r2SCAN-D4//ωB97X-D3(BJ) predicts that the GeO⁻ + OH channel of dissociative attachment to GeO(OH) in the gas phase (remark: not checked against measurements) has a thermochemical threshold at 0 K of 1.42 eV. LAK on r2SCAN geometries predicts that an O atom (bonded to 2 In and 1 Ga at 1.85 to 2.14 Å) in low-density amorphous InGaZnO₄ (4.75 g/cm³) (melt-quench model no. 5, without defects) (remark: such values missed their lab check; a learned potential made the glass) has a NQCC C_Q for ¹⁷O of 2.91 MHz. rev-vdW-DF2 gives the reaction SiCl3F* → SiCl3* + F* on Si-terminated NiSi2(111) (remark: not checked against measurements) an energy change of the surface reaction, each species adsorbed on its own of -0.82 eV. r2SCAN ΔSCF on r2SCAN+rVV10 geometries gives a C atom (bonded to 2 O and C, and to Si of the surface) of intact adsorbed CF3COOH on clean Si(100)-p(2×2) surface with asymmetric dimers (adsorbed at an areal density of 0.85/nm²) (remark: at best metastable, as a reacted form is lower) a C 1s binding energy (referenced to the vacuum level of the adsorbate-free surface, calibrated to one measured line) of 292.27 eV. rev-vdW-DF2//r2SCAN+rVV10 predicts that the reaction Zn* + 2 Cl* + CH3CN(g) → Zn vacancy + ZnCl2(CH3CN)(g) at a top Zn atom (originally bonded to 4 Cl) on δ-ZnCl₂(100) surface (surface unit cell of 1.82 nm²) (remark: not checked against measurements) has a total reaction energy per atom removed of 1.69 eV. binary-encounter-Bethe (BEB) theory on Hartree-Fock orbitals with an ωB97M-V threshold predicts that gaseous GaMe(iPr) (name: isopropyl(methyl)gallium) (remark: not checked against measurements) has a total electron ionization cross section at 8 eV of 0.248 Å², a total electron ionization cross section at 10 eV of 0.692 Å², a total electron ionization cross section at 12 eV of 1.28 Å², a total electron ionization cross section at 15 eV of 2.53 Å², a total electron ionization cross section at 20 eV of 5.80 Å² and a total electron ionization cross section at 30 eV of 10.3 Å². r2SCAN+rVV10 predicts that La,Ta-codoped polar orthorhombic ZrO₂ (Pca2₁) with 6.25% La and 6.25% Ta on the cation sites (fully relaxed Zr₂₈La₂Ta₂O₆₄ supercell, one special quasi-random structure) (remark: not checked against measurements) has a bulk modulus K (VRH) of 200 GPa and a GH of 101 GPa. r2SCAN gives wurtzite AlN co-doped with Si on 8.33% of cation sites and C on 8.33% of anion sites (fully relaxed Al₄₄Si₄C₄N₄₄ supercell, one special quasi-random structure) (remark: not checked against measurements) an a-axis lattice constant of 3.107 Å and a lattice constant c of 4.981 Å. HSE06-D3(BJ)//r2SCAN+rVV10 predicts that the reaction aniline → NHPh* + H* (by N-H scission) on amorphous Al2O3 with 7.2 OH per nm² (1.11 nm² cell) (remark: r2SCAN+rVV10 missed its lab check on barriers; one patch of a glass that a learned potential made; other bonds change too; the slab has a lower form) has a reaction barrier from the adsorbed state of 1.32 eV and a transition-state energy relative to the separated reactants of -0.18 eV. ωB97M(2)//PBE0-D3(BJ) gives the gas-phase reaction GaEt3(OH2) → GaEt3 + H2O (remark: this method missed its lab check) a bond dissociation enthalpy at 298 K of 37.8 kJ/mol. PBE0-D3(BJ)//ωB97X-D3(BJ) predicts that the gas-phase dissociative electron attachment e⁻ + InMe2(OCH2CF3) → InMe(OCH2CF3) + CH3⁻ (remark: not checked against measurements) has a thermochemical threshold at 0 K of 2.65 eV. r2SCAN with semicore states predicts that an O atom (bonded to 1 Ga and 2 Zn at 1.82 to 1.94 Å) in amorphous In-Ga-Zn oxide (In:Ga:Zn = 2:2:1) (defect-free, quenched sample 7) (remark: such values missed their lab check; a learned potential made the glass) has a NQCC C_Q for ¹⁷O of 4.63 MHz. r2SCAN+rVV10//rev-vdW-DF2 gives Al(N(CH3)2)2(CH3O) adsorbed on Al-terminated Al3Ta(110) (remark: the same calculation in rev-vdW-DF2 missed its lab check) an adsorption energy (negative values indicate binding) of -3.67 eV and an energy of formation from Al(s), CH₄(g), NH₃(g), H₂O(g) and H₂(g) of 0.68 eV. rev-vdW-DF2 gives cyclo[C(CH)CHCHCHCH]* → cyclo[C(C)CHCHCHCH]* + H* on Ir(211) (remark: this method missed its lab check) an energy barrier for the surface reaction from the adsorbed initial state of 0.39 eV. HSE06 predicts that an O vacancy with added NH near the a-SiO₂/a-InGaZnO₄ interface (a-InGaZnO₄ side of interface 2, d = 1.2 Å) (remark: one site in one model; includes a wider rearrangement of the stack; a lower structure may be missing; not checked against measurements) has a binding energy with respect to the gas-phase NH radical (positive when bound) for a Fermi level in the middle of the amorphous InGaZnO₄ band gap of 2.99 eV. HSE06 ΔSCF on r2SCAN+rVV10 geometries predicts that a Cl atom (bonded to Al; accepting 2 H bonds from N) of intact adsorbed AlMe2Cl on Si₃N₄ (amorphous, 4.3 NH₂ + 4.3 NH per nm²) (adsorbed at an areal density of 0.86/nm²) (remark: not checked against measurements; one small patch, and a learned potential made the glass; the surface is metastable, as it has a lower form) has a core-level Cl 2p3/2 binding-energy shift (relative to Cl bonded to Al in gaseous AlMe2Cl) of -2.63 eV. r2SCAN predicts that osmium on the silicon site (Os(Si)) in quartz (silica) (P3₂21) (minimum-energy configuration at every charge state) (remark: the supercell may bias an open shell's anisotropy; not checked against measurements) has a change in formation energy per unit tensile biaxial strain in the (001) plane for charge state -1 with the Fermi level at the valence band maximum of -10 meV/%, a minimum ∂E_form/∂ε over orientations, uniaxial tension along [100] with lateral relaxation, charge state -1, Fermi level at Ev of -57 meV/% and a max. dE_f/dε over orientations (uniaxial stress ∥ [100], tensile ε > 0, q = -1, EF = E_VBM) of 24 meV/%. r2SCAN+rVV10 gives one triplet O2 molecule in a-SiO₂ with OH:Si = 1:6 (Si₃₆O₇₅H₆ cell) (remark: not checked against measurements; the glass is a bond-switching model; the search can miss sites where the gas takes an electron or reacts) a median Ea for permeation (highest transition state on the easiest route through the glass vs. the free gas, n = 5 cells) of 0.68 eV, an E_perm incl. ZPE (top of easiest path through the glass vs. free gas, median of 5 cells) of 0.71 eV, a median diffusion barrier over 5 cells (highest point on the lowest-barrier path through the glass, relative to the lowest-energy site) of 1.00 eV and a median ZPE-corrected diffusion barrier over 5 cells, from the most stable site to the highest point of the easiest path through the amorphous network of 1.01 eV. rev-vdW-DF2 gives SiI3CH3 adsorbed on Si-terminated NbSi2(10-12) (remark: this method missed its lab check; an adsorbed state has a lower form, perhaps behind a barrier) an adsorption energy (negative values indicate binding) of -0.78 eV and a reaction energy of formation from gaseous CH₄, SiH₄, HI and H₂ of -2.74 eV. transition-state theory with Eckart tunneling on r2SCAN-D4//ωB97X-D3(BJ) predicts that the gas-phase abstraction Ru(dmpd)2 + OH → Ru(CH3C(CH2)CHC(CH2)CH2)(dmpd) + H2O (dmpd: 2,4-dimethylpentadienyl) (remark: not checked against measurements; overstated, as the saddle lies below the reactants) has a decadic logarithm of the reaction rate constant in cm³ per molecule per second at 100 °C in the high-pressure limit of -9.3, a decadic logarithm of the reaction rate constant in cm³ per molecule per second at 200 °C in the high-pressure limit of -9.2, a decadic logarithm of the reaction rate constant in cm³ per molecule per second at 300 °C in the high-pressure limit of -9.2 and a decadic logarithm of the reaction rate constant in cm³ per molecule per second at 400 °C in the high-pressure limit of -9.4. PBE0-D3(BJ)//ωB97X-D3(BJ) predicts that neutral loss of H₂O on electron ionization of gaseous ZrCl₄(OH₂) (products: ZrCl₄⁺ + H₂O + 2 e⁻) (remark: not checked against measurements) has a thermochemical threshold at 0 K of 11.70 eV. harmonic transition-state theory on r2SCAN+rVV10//rev-vdW-DF2 predicts that the elementary step P2_ads → 2 P_ads at the Al-terminated Al₃Ti(110) surface (remark: the same calculation in rev-vdW-DF2 missed its lab check on barriers) has a lg(k_fwd/s⁻¹) at 200 °C of 8.2, a lg(k_fwd/s⁻¹) at 300 °C of 9.0, a lg(k_fwd/s⁻¹) at 400 °C of 9.6 and a base-10 logarithm of the per-site reverse rate constant in s⁻¹ at 300 °C and unit coverages of 11.2. r2SCAN + Boltzmann transport predicts that C54 TiSi2(001) with one adsorbed Cl atom per cell (157 Å² surface cell, with a the shortest axis and c the longest) (remark: this method missed its lab check on pure metals; the bare face reconstructs in this cell) has a diffuse scattering fraction 1 - p (0 for specular scattering) of 0.465, a ⟨Δρ·d⟩ per surface, average over current directions, thick film of 7.63 μΩ cm nm, a one surface's contribution to (ρ − ρ0)d in a thick film with current along [100] of 7.57 μΩ cm nm, a one surface's contribution to (ρ − ρ0)d in a thick film with current along [010] of 7.70 μΩ cm nm, a diffuse scattering cross-section per defect, σ_diff of 31.7 Å² and a Δ(ρt) relative to the clean surface, per defect per nm² of 5.21 μΩ cm nm. RPBE ΔSCF on r2SCAN+rVV10 geometries gives a C atom (bonded to H and C, and to Si of the surface; one of 2 alike) of intact adsorbed C2H2 on bare NiSi(010), in the setting Pnma, whose b is the shortest axis (coverage 0.89 per nm²) (remark: its lab check passed, but had no case like this; the thin slab distorts; the surface is metastable, as it has a lower form) a C 1s core-electron binding energy (CEBE) from EF on a scale anchored to one measured line of 283.21 eV. HSE06 (relaxed in HSE06) predicts that chlorine substituting for oxygen in amorphous In₂O₃ (O site initially coordinated by four In (2.05, 2.11, 2.20, 2.23 Å), Fermi level at the CBM, chemical potentials from ½Cl₂ and ½O₂) (remark: a learned potential made the glass; not checked against measurements; one site in one model) has an E_f (q = +1) of 2.06 eV. HSE06 (relaxed in HSE06) predicts that Cl on O's site in amorphous In-Ga-Zn oxide (In:Ga:Zn = 1:1:2) (at an O site originally bonded to In at 2.04 Å, Zn at 2.07 Å, Zn at 2.10 Å, In at 2.17 Å) (remark: a learned potential made the glass; not checked against measurements; one site in one model; includes a lasting rearrangement of the glass) has a (-/+) thermodynamic transition level below the conduction band edge of -0.36 eV. ωB97M-V//r2SCAN+rVV10 predicts that H₂ on clean β-Ga₂O₃(010) (not dissociated, surface concentration 0.73E14 cm-2) (remark: the surface is metastable, as it has a lower form; at best metastable, as a reacted form is lower in r2SCAN+rVV10) has an E_ads (negative for stable adsorption) of -0.25 eV. RPBE at r2SCAN's lattice predicts that O on C's site next to P on Si's site in 4H-SiC (P63mc) (4H polytype, charge +1, Cs symmetry) has an interatomic distance d_O–Si from the defect O, averaged over 3 adjacent Si atoms of 1.816 Å and an interatomic distance d_P–C from the defect P, averaged over 3 adjacent C atoms of 1.848 Å. B2GP-PLYP-D3(BJ)//ωB97X-D3(BJ) gives gaseous Si(NH3) (name: amminesilicon) (remark: not checked against measurements) a vertical IP of 6.42 eV, an adiabatic ionization energy (AIE) of 6.35 eV, an EA (adiabatic, anion made up of loosely associated fragments) of 0.54 eV and a negative-ion vertical detachment energy (ion made up of loosely held fragments) of 1.46 eV. HSE06 on r2SCAN+rVV10 geometries gives wurtzite-structure Al₀.₆₇Sc₀.₃₃N containing 2.08 at.% magnesium and 2.08 at.% hafnium relative to total cations (fully relaxed Al₃₀Sc₁₆HfMgN₄₈ supercell, one special quasi-random structure) (remark: this method missed its lab check) a calculated band-gap energy (counting any defect levels) of 4.6 eV. r2SCAN gives the polar Pca2₁ phase of HfO₂ with 3.12 cat.% C (fully relaxed Hf₃₁CO₆₄ supercell, one special quasi-random structure) a tr(ε^S)/3 (static, relative) of 20.9, a static k value along the long a-axis at fixed strain of 18.9, an ε22^S (static) of 21.8 and an ε33^S (static, polar axis c) of 22.1. r2SCAN-D4//ωB97X-D3(BJ) gives dissociative ionization of gaseous SnF₂Cl into SnF₂ + Cl⁺ + 2 e⁻ by electron impact (remark: not checked against measurements) a thermochemical threshold at 0 K of 14.80 eV.